Simulation summary

crystal	space group	system	theory	remark	result
Mo-Pt-Cu compound MoPt5Cu4	P4/mmm	-	HSE06	-	formation energy -0.24 eV/atom
molybdenum dioxide (MoO2)	Fm-3m	-	PBEsol	-	net magnetic moment 0.67 μB/atom
Ti2AlC MAX phase	P63/mmc	+1.5% biaxial strain in the (10-10) plane	PBEsol	-	volume 14.0 Å³/atom
WAu3	Pmmn	-	TM	-	density of states within about 0.4 eV of the Fermi level 0.990 states/eV per atom
lanthanum platinum phosphide (La2Pt8P)	Amm2	+1.6% uniaxial strain along [100]	r2SCAN	-	longest distance from P to its first shell of neighbours 2.465 Å; mean transverse strain -0.513 %
Hf3TiC2S2	P-6m2	-	PBEsol	-	formation energy -1.41 eV/atom
SrTeWO6	P3	on the lattice of BaTeWO6	HSE06	-	calculated band gap 4.25 eV
YbZnSbF	P4/nmm	-	PBEsol	4f levels left out	median energy of the optical transitions 3.695 eV
gadolinium oxide (GdO2)	C2/m	-	PBEsol+SOC	-	largest spin moment on one atom 6.734 μB; largest orbital moment on one atom, in size 0.015 μB
HfCo4Ge6	I-42m	+0.5% uniaxial strain along [110]	PBEsol	-	density of states within about 0.4 eV of the Fermi level 0.526 states/eV per atom; energy relative to the unstrained cell 0.082 meV/atom; uniaxial stress, positive in tension 0.469 GPa
Co-Cu compound CoCu7	P-6m2	on the lattice of Cu7Ag	PBEsol	-	density of states within about 0.2 eV of the Fermi level 0.743 states/eV per atom; spin polarisation near the Fermi level -54.22 %; largest spin moment on one atom 1.213 μB
TiZr3S6Se2	R-3m	-	r2SCANh	-	calculated smallest direct gap 0.619 eV